Computed values

AlZn₁₆Cd₁₅PTe₃₁ (No. 1) by HSEsol => net magnetic moment 0.00 μB/atom
Ba12Sr4Ca7Mo8O45(BO3) (P1) by hybrid DFT (HSE06) => formation energy -2.68 eV/atom
cryolite-type Na3CuF6 (P21/c) by r2SCAN+U => formation energy -2.51 eV/atom
Cd2In2Te5 (C2) by DFT (r2SCAN) => electronic permittivity by r2SCAN 8.30